Simulation summary

| Formula | Case | Functional | Remark | BE vs. interstitial H at depth 8.3 Å in Si (E<sub>F</sub> at Si midgap, positive = bound) [eV] | Binding energy E<sub>b</sub> vs. H_i located 8.3 Å into the Si (E<sub>F</sub> at the Si CBM, positive = bound) [eV] |
|---|---|---|---|---|---|
| normal near-interface Si-Si bond with H introduced at the site in model 3 of the SiO<sub>2</sub>/Si(001) stack | 1.6 Å from interface 1 on the Si side | HSE | one site in one model; the passivant doesn't stay bonded at the defect; the defect moves or rebonds away from this site; not checked against measurements | 0.94 | 0.87 |